Computed values

Q: What does r²SCAN+rVV10 give for GaHf6Pb (Pm-3, No. 200)?
A: The calculated bandgap energy is 0.0 eV.

Task: estimate the WC result for C2TiV (R-3m, No. 166) ((11-20)-plane biaxial strain: +2%).
Answer: calculated bandgap energy 0.0 eV

Task: estimate the HSE06@PBE result for BiNbO6Pb2 (Amm2, No. 38) (lattice fixed to that of Ba2BiNbO6).
Answer: calculated bandgap energy 2.4 eV

Task: estimate the GW (G₀W₀@PBE) result for Mo2S2SeTe (P3m1, No. 156) ([0001] axis strained uniaxially by -2%) (remark: doubtful).
Answer: calculated bandgap energy 0.6 eV